DFT results

r2SCAN gives polar o-ZrO₂ with 12.5% of the cations replaced by Lu and 3.12% of the O sites left vacant as compensation (fully relaxed, single Zr₂₈Lu₄O₆₂ SQS) an orientationally averaged static dielectric constant, clamped cell of 29.0, a clamped static relative permittivity along a (long axis) of 22.5, a b-axis static k value at fixed strain of 27.4 and a low-frequency dielectric constant along [001], the polar axis, at constant strain of 37.2.

r2SCAN+rVV10 with PBEsol's Born charges and ε∞ predicts that a rutile cell of 8 TiO₂ formula units with 2 Ti replaced with Y and 1 O atom removed ((110) layer lattice-matched by strain to MoO₂, lowest in energy of the arrangements tried, space group P1, parent rutile cell axes with a ≤ b, single domain under constant strain at 0 K) (remark: this method missed its lab check; the rutile cell is partly reconstructed; functionals give different space groups; for one orientation of the dopants; undoped rutile TiO2 comes out much too soft) has a directionally averaged static relative permittivity εr of 21.9, a static relative permittivity along the film normal of 12.5, a zero-frequency relative permittivity along a of 21.6, a b-axis static dielectric constant of 17.5 and a static relative permittivity along the c axis of 26.5.

LDA gives a rutile cell of 8 TiO₂ formula units with 2 Ti replaced with La and 1 O atom removed ((110) layer lattice-matched by strain to SnO₂, lowest in energy of the arrangements tried, space group P1, parent rutile cell axes with a ≤ b, single domain under constant strain at 0 K) (remark: the same calculation in r2SCAN+rVV10 missed its lab check; the rutile cell is probably only metastable; the rutile cell is partly reconstructed; functionals disagree on how polar it is; for one orientation of the dopants; undoped rutile TiO2 comes out much too soft) a directionally averaged static relative permittivity εr of 27.1, a static relative permittivity along the film normal of 15.9, a zero-frequency relative permittivity along a of 19.7, a b-axis static dielectric constant of 19.9 and a static relative permittivity along the c axis of 41.6.

LDA predicts that TiO₂ (anatase, 8 f.u. cell, 1 Sn in place of Ti) ((101) film at +2% biaxial strain, space group Cm, the ideal anatase cell's axes, single domain at 0 K and fixed strain) (remark: the same calculation in r2SCAN+rVV10 missed its lab check) has a directionally averaged static relative permittivity εr of 52.5, a static relative permittivity along the film normal of 38.2, a zero-frequency relative permittivity along a of 42.6, a b-axis static dielectric constant of 91.0 and a static relative permittivity along the c axis of 23.9.

r2SCAN predicts that tetragonal (P42/nmc) ZrO₂ co-doped with 3.12 at.% In and 3.12 at.% Nb (cation basis) (fully relaxed, single Zr₃₀InNbO₆₄ SQS) (remark: the same calculation in r2SCAN+rVV10 missed its lab check) has an orientationally averaged static dielectric constant, clamped cell of 61.6, a lowest principal clamped static permittivity ε^S of 18.1, an intermediate principal value of the clamped static dielectric tensor of 80.1 and a largest principal static relative permittivity ε^S of 86.6.

PBEsol gives polar o-Hf₀.₅Zr₀.₅O₂ with 6.25% of the cations replaced by Sn ((001) film, εxx = εyy = 0%, single SQS cell (Hf₁₅Zr₁₅Sn₂O₆₄)) (remark: not checked against measurements) an orientationally averaged static dielectric constant, clamped cell of 24.1, an out-of-plane static relative permittivity of the film, strain-clamped of 25.2, an average high-frequency dielectric constant ε∞ of 5.32, a clamped static relative permittivity along a (long axis) of 20.9, a b-axis static k value at fixed strain of 26.2 and a low-frequency dielectric constant along [001], the polar axis, at constant strain of 25.2.

PBEsol predicts that rutile-type TiO₂ with 1 substitutional Sr on the Ti sublattice and 2 interstitial H per 16-formula-unit cell (most stable of the configurations considered, sp. gr. P1, a ≤ b (ideal rutile axes), single domain at 0 K, cell fixed at its stress-free shape and volume) (remark: the same calculation in r2SCAN+rVV10 missed its lab check; the rutile cell can't hold a distortion that may lower it; undoped rutile TiO2 comes out much too soft) has a directionally averaged static relative permittivity εr of 136, a zero-frequency relative permittivity along a of 117, a b-axis static dielectric constant of 108 and a static relative permittivity along the c axis of 183.

PBEsol predicts that monoclinic (P21/c) HfO2 with Ti on 9.38% of the cation sites (stress-free, one quasi-random Hf29Ti3O64 cell) has an orientationally averaged static dielectric constant, clamped cell of 19.9, a lowest principal clamped static permittivity ε^S of 15.8, an intermediate principal value of the clamped static dielectric tensor of 20.6 and a largest principal static relative permittivity ε^S of 23.1.

LDA gives monoclinic P21/c HfO₂ with 6.25% cation-site Sc doping and 1.56% of O sites vacant for charge compensation (coherent with the (111) plane of the polar phase at +2% biaxial strain, in its own most stable orientation, one SQS supercell (Hf₃₀Sc₂O₆₃)) (remark: not checked against measurements) an orientationally averaged static dielectric constant, clamped cell of 18.2, an out-of-plane static permittivity at fixed strain, long axis about 55° and twofold axis about 55° from the film normal, with the normal inside the obtuse monoclinic angle of 18.7, an average high-frequency dielectric constant ε∞ of 5.10, a lowest principal clamped static permittivity ε^S of 15.5, an intermediate principal value of the clamped static dielectric tensor of 19.2 and a largest principal static relative permittivity ε^S of 20.0.

r2SCAN+rVV10 gives monoclinic (P21/c) HfO2 with Si on 6.25% of the cation sites and uncompensated vacancies on 3.12% of the O sites (stress-free, one quasi-random Hf30Si2O62 cell) (remark: not checked against measurements) an orientationally averaged static dielectric constant, clamped cell of 17.3, an average high-frequency dielectric constant ε∞ of 4.67, a lowest principal clamped static permittivity ε^S of 15.1, an intermediate principal value of the clamped static dielectric tensor of 17.3 and a largest principal static relative permittivity ε^S of 19.4.

LDA predicts that polar orthorhombic (Pca21) HfO2 with Si on 3.12% of the cation sites (stress-free, one quasi-random Hf31SiO64 cell) has an orientationally averaged static dielectric constant, clamped cell of 21.9, a clamped static relative permittivity along a (long axis) of 19.2, a b-axis static k value at fixed strain of 24.4 and a low-frequency dielectric constant along [001], the polar axis, at constant strain of 22.2.

PBEsol predicts that a periodic stack of TiO₂ and SiO₂ (110) layers sharing one rutile lattice (2 and 1 cation planes in turn, stress-free, space group Cmmm, the ideal rutile cell's axes a ≤ b, single domain at 0 K and fixed strain) (remark: the same calculation in r2SCAN+rVV10 missed its lab check; functionals give different space groups; undoped rutile TiO2 comes out much too soft) has a directionally averaged static relative permittivity εr of 530, an ε⊥(ω = 0) normal to the layers of 36.5, a zero-frequency relative permittivity along a of 99.8, a b-axis static dielectric constant of 99.8 and a static relative permittivity along the c axis of 1400.

r2SCAN+rVV10 with PBEsol's Born charges and ε∞ gives perovskite CaTiO3 ((001) film clamped to the lattice of SrRuO3, space group Pmn21, pseudocubic axes a ≤ b, single domain at 0 K and fixed strain) (remark: this method missed its lab check; the cell is polar, so this may be a frozen ferroelectric's response; r2SCAN+rVV10 overestimates undoped CaTiO3's permittivity) a directionally averaged static relative permittivity εr of 54.9, a static relative permittivity along the film normal of 63.0, a zero-frequency relative permittivity along a of 50.9, a b-axis static dielectric constant of 50.9 and a static relative permittivity along the c axis of 63.0.

r2SCAN predicts that monoclinic ZrO₂ (P21/c) alloyed with Y and Ta at 6.25% and 6.25% of the metal sites, respectively (coherent with the (001) plane of the polar phase at 0% biaxial strain, in its own most stable orientation, one SQS supercell (Zr₂₈Y₂Ta₂O₆₄)) (remark: not checked against measurements) has an orientationally averaged static dielectric constant, clamped cell of 20.6, an ε⊥ at constant strain (long axis ∥ film normal, twofold axis in the film plane) of 17.0, an average high-frequency dielectric constant ε∞ of 4.87, a lowest principal clamped static permittivity ε^S of 16.7, an intermediate principal value of the clamped static dielectric tensor of 22.4 and a largest principal static relative permittivity ε^S of 22.8.

r2SCAN+rVV10 predicts that gadolinium-doped tetragonal Hf₀.₅Zr₀.₅O₂ (space group P42/nmc) with Gd on 6.25% of its cation sites and compensating vacancies on 1.56% of its O sites (coherent with the (111) plane of the polar phase at +1% biaxial strain, in its own most stable orientation, one SQS supercell (Hf₁₅Zr₁₅Gd₂O₆₃)) (remark: this method missed its lab check; the tetragonal cell is distorted, and is tetragonal only on average) has an orientationally averaged static dielectric constant, clamped cell of 37.9, a static permittivity normal to the film at fixed strain, with its fourfold axis at about 55° to the film's normal of 33.9, a lowest principal clamped static permittivity ε^S of 20.1, an intermediate principal value of the clamped static dielectric tensor of 42.0 and a largest principal static relative permittivity ε^S of 51.7.

LDA gives Pca2₁ ZrO₂ with an uncompensated oxygen-vacancy concentration of 1.56% of the O sublattice (σ = 0, Zr₃₂O₆₃ supercell) (remark: not checked against measurements) an orientationally averaged static dielectric constant, clamped cell of 24.5, an average high-frequency dielectric constant ε∞ of 5.78, a clamped static relative permittivity along a (long axis) of 21.5, a b-axis static k value at fixed strain of 26.7 and a low-frequency dielectric constant along [001], the polar axis, at constant strain of 25.5.

r2SCAN gives monoclinic (P21/c) Hf0.5Zr0.5O2 with Y on 6.25% of the cation sites, compensating vacancies on 1.56% of the O sites and uncompensated vacancies on 1.56% of the O sites (stress-free, one quasi-random Hf15Zr15Y2O62 cell) (remark: not checked against measurements; only r2SCAN+rVV10 found the lowest electronic state) an orientationally averaged static dielectric constant, clamped cell of 19.5, an average high-frequency dielectric constant ε∞ of 4.91, a lowest principal clamped static permittivity ε^S of 17.9, an intermediate principal value of the clamped static dielectric tensor of 19.8 and a largest principal static relative permittivity ε^S of 21.0.

PBEsol gives monoclinic P21/c ZrO₂ with 9.38% cation-site Mn doping and 4.69% of O sites vacant for charge compensation (fully relaxed, single Zr₂₉Mn₃O₆₁ SQS) an orientationally averaged static dielectric constant, clamped cell of 20.0, a lowest principal clamped static permittivity ε^S of 17.3, an intermediate principal value of the clamped static dielectric tensor of 20.7 and a largest principal static relative permittivity ε^S of 21.8.

r2SCAN predicts that HfO₂ in the tetragonal P42/nmc phase with 6.25% silicon substitution on the cation sublattice (coherent with the (001) plane of the polar phase at -2% biaxial strain, in its own most stable orientation, one SQS supercell (Hf₃₀Si₂O₆₄)) (remark: the same calculation in r2SCAN+rVV10 missed its lab check; the tetragonal cell is distorted, and is tetragonal only on average) has an orientationally averaged static dielectric constant, clamped cell of 24.5, a total (electronic + ionic) out-of-plane dielectric constant at fixed strain, with the fourfold axis normal to the film of 19.2, a lowest principal clamped static permittivity ε^S of 18.6, an intermediate principal value of the clamped static dielectric tensor of 21.1 and a largest principal static relative permittivity ε^S of 33.8.

PBEsol gives monoclinic (P21/c) HfO2 with Ce on 6.25% of the cation sites (clamped to the polar phase's (111) plane at -2% biaxial strain, in its own lowest orientation, one quasi-random Hf30Ce2O64 cell) (remark: not checked against measurements; the monoclinic phase is strongly distorted) an orientationally averaged static dielectric constant, clamped cell of 23.2, a low-frequency clamped dielectric constant normal to the film, long axis at about 55° and twofold axis at about 55° to the normal, normal within its acute angle of 22.6, an average high-frequency dielectric constant ε∞ of 5.11, a lowest principal clamped static permittivity ε^S of 16.7, an intermediate principal value of the clamped static dielectric tensor of 22.1 and a largest principal static relative permittivity ε^S of 30.7.

r2SCAN gives monoclinic (P21/c) Hf0.5Zr0.5O2 with Al on 6.25% of the cation sites and W on 3.12% of the cation sites (stress-free, one quasi-random Zr15Hf14Al2WO64 cell) an orientationally averaged static dielectric constant, clamped cell of 19.3, a lowest principal clamped static permittivity ε^S of 15.9, an intermediate principal value of the clamped static dielectric tensor of 20.0 and a largest principal static relative permittivity ε^S of 22.1.

PBEsol gives rutile-type TiO₂ with 1 substitutional Al on the Ti sublattice and 1 interstitial H per 8-formula-unit cell ((101) film with in-plane lattice fixed to SnO₂, most favorable arrangement found, P1 symmetry, in the ideal rutile frame, one domain, fixed-cell response at 0 K) (remark: the same calculation in r2SCAN+rVV10 missed its lab check; for one orientation of the dopants; the cell is polar, so this may be a frozen ferroelectric's response; undoped rutile TiO2 comes out much too soft) a directionally averaged static relative permittivity εr of 89.9, a static relative permittivity along the film normal of 65.8, a zero-frequency relative permittivity along a of 67.6, a b-axis static dielectric constant of 84.9 and a static relative permittivity along the c axis of 117.

LDA predicts that the Sr₂HfO₄ member of the Ruddlesden-Popper homologous series ((001)-oriented film under 0% biaxial strain, space group P42/ncm, axes of the ideal Ruddlesden-Popper cell with a ≤ b, single domain, 0 K, constant strain) (remark: not checked against measurements) has a directionally averaged static relative permittivity εr of 19.5, a static relative permittivity along the film normal of 14.1, a zero-frequency relative permittivity along a of 22.3, a b-axis static dielectric constant of 22.3 and a static relative permittivity along the c axis of 14.1.

PBEsol gives polar orthorhombic (Pca21) Hf0.5Zr0.5O2 with Sc on 12.5% of the cation sites and compensating vacancies on 3.12% of the O sites ((111) film at -2% biaxial strain, one quasi-random Hf14Zr14Sc4O62 cell) (remark: not checked against measurements; the polar phase is strongly distorted) an orientationally averaged static dielectric constant, clamped cell of 34.2, an out-of-plane static relative permittivity of the film, strain-clamped of 36.0, an average high-frequency dielectric constant ε∞ of 5.25, a clamped static relative permittivity along a (long axis) of 22.8, a b-axis static k value at fixed strain of 28.2 and a low-frequency dielectric constant along [001], the polar axis, at constant strain of 51.6.

PBEsol gives beryllium-doped tetragonal Hf₀.₅Zr₀.₅O₂ (space group P42/nmc) with Be on 3.12% of its cation sites and compensating vacancies on 1.56% of its O sites (coherent with the (111) plane of the polar phase at +2% biaxial strain, in its own most stable orientation, one SQS supercell (Zr₁₆Hf₁₅BeO₆₃)) (remark: the same calculation in r2SCAN+rVV10 missed its lab check; the tetragonal cell is distorted, and is tetragonal only on average) an orientationally averaged static dielectric constant, clamped cell of 29.8, a static permittivity normal to the film at fixed strain, with its fourfold axis at about 55° to the film's normal of 26.2, a lowest principal clamped static permittivity ε^S of 22.7, an intermediate principal value of the clamped static dielectric tensor of 29.7 and a largest principal static relative permittivity ε^S of 36.9.

r2SCAN+rVV10 with PBEsol's Born charges and ε∞ predicts that TiO₂ (anatase, 8 f.u.) with Ti partially replaced by 4 Ga and 4 Sb (lowest-energy configuration found, relaxed to zero stress, space group P2/c, parent anatase axes with a ≤ b, single domain at 0 K and constant strain) (remark: this method missed its lab check) has a directionally averaged static relative permittivity εr of 10.3, a zero-frequency relative permittivity along a of 11.2, a b-axis static dielectric constant of 11.2 and a static relative permittivity along the c axis of 8.53.

PBEsol predicts that monoclinic HfO₂ (P21/c) alloyed with Gd and Ta at 12.5% and 12.5% of the metal sites, respectively (fully relaxed, single Hf₂₄Gd₄Ta₄O₆₄ SQS) has an orientationally averaged static dielectric constant, clamped cell of 19.6, a lowest principal clamped static permittivity ε^S of 15.8, an intermediate principal value of the clamped static dielectric tensor of 20.4 and a largest principal static relative permittivity ε^S of 22.7.

r2SCAN gives monoclinic P21/c Hf₀.₂₅Zr₀.₇₅O₂ with 12.5% cation-site Gd doping and 3.12% of O sites vacant for charge compensation (fully relaxed, single Zr₂₁Hf₇Gd₄O₆₂ SQS) an orientationally averaged static dielectric constant, clamped cell of 19.5, a lowest principal clamped static permittivity ε^S of 16.7, an intermediate principal value of the clamped static dielectric tensor of 20.0 and a largest principal static relative permittivity ε^S of 21.6.

PBEsol gives zinc-doped tetragonal ZrO₂ (space group P42/nmc) with Zn on 9.38% of its cation sites and compensating vacancies on 4.69% of its O sites (fully relaxed, single Zr₂₉Zn₃O₆₁ SQS) (remark: the same calculation in r2SCAN+rVV10 missed its lab check; the tetragonal cell is distorted, and is tetragonal only on average) an orientationally averaged static dielectric constant, clamped cell of 29.7, a lowest principal clamped static permittivity ε^S of 26.7, an intermediate principal value of the clamped static dielectric tensor of 29.3 and a largest principal static relative permittivity ε^S of 33.0.

PBEsol predicts that ZrO₂:(Al,V) in the polar Pca2₁ phase, on 9.38% and 9.38% of cation sites respectively (fully relaxed, single Zr₂₆Al₃V₃O₆₄ SQS) (remark: linear only in small fields) has an orientationally averaged static dielectric constant, clamped cell of 34.2, a clamped static relative permittivity along a (long axis) of 32.5, a b-axis static k value at fixed strain of 31.9 and a low-frequency dielectric constant along [001], the polar axis, at constant strain of 38.0.

r2SCAN+rVV10 gives monoclinic (P21/c) ZrO2 with Y on 6.25% of the cation sites and compensating vacancies on 1.56% of the O sites (clamped to the polar phase's (111) plane at +2% biaxial strain, in its own lowest orientation, one quasi-random Zr30Y2O63 cell) (remark: not checked against measurements) an orientationally averaged static dielectric constant, clamped cell of 20.8, an out-of-plane static permittivity at fixed strain, long axis about 55° and twofold axis about 55° from the film normal, with the normal inside the obtuse monoclinic angle of 21.3, an average high-frequency dielectric constant ε∞ of 4.93, a lowest principal clamped static permittivity ε^S of 18.1, an intermediate principal value of the clamped static dielectric tensor of 21.8 and a largest principal static relative permittivity ε^S of 22.3.

PBEsol gives polar orthorhombic (Pca21) HfO2 with Al on 6.25% of the cation sites and compensating vacancies on 1.56% of the O sites ((001) film at +2% biaxial strain, one quasi-random Hf30Al2O63 cell) (remark: not checked against measurements) an orientationally averaged static dielectric constant, clamped cell of 25.9, an out-of-plane static relative permittivity of the film, strain-clamped of 27.0, an average high-frequency dielectric constant ε∞ of 5.01, a clamped static relative permittivity along a (long axis) of 21.1, a b-axis static k value at fixed strain of 29.6 and a low-frequency dielectric constant along [001], the polar axis, at constant strain of 27.0.